{"compound": "LiCaUF₈(101)", "space_group": "I-4", "system": "outermost layer F, subsurface F and F, from the bulk band edges", "method": "r²SCAN+U", "ionization potential [eV]": 8.45}
{"compound": "CaAu₂Si₂(103)", "space_group": "I4/mmm", "system": "outermost layer Au, subsurface Si", "method": "r²SCAN", "half the trace of the surface stress tensor (tensile positive) [N/m]": 0.3}
{"compound": "hexagonal samarium trihydride(10-11)", "space_group": "P-3c1", "system": "outermost layer 2 H, subsurface H and Sm, from the bulk band edges", "method": "HSE", "remark": "4f levels left out", "ionization potential [eV]": 4.32}
{"compound": "CrP₂Se₆", "space_group": "R3", "method": "r²SCAN+rVV10", "local magnetic moment on Cr [μB]": 2.73}